Computed values

orthorhombic Hf0.5Zr0.5O2(100) slab supported on non-crystalline SiO2, O atom (bonded to 1 Si at 1.64 Å, 1 Zr at 2.18 Å and 1 Hf at 2.27 Å; 2.9 Å from the defect's centre; 0.1 Å into the orthorhombic Hf0.5Zr0.5O2 from the interface) at an O vacancy with added Cl (charge -1; 0.1 Å into the amorphous SiO2 from the interface) in a stack by HSE06 ΔSCF (remark: atoms' shifts narrowly missed their lab check; one small model of the interface; the alloy is an ordered stand-in; includes a wider rearrangement of the stack; atoms move off their sites) → O 1s core-level shift vs. the average line in pristine orthorhombic Hf0.5Zr0.5O2 0.36 eV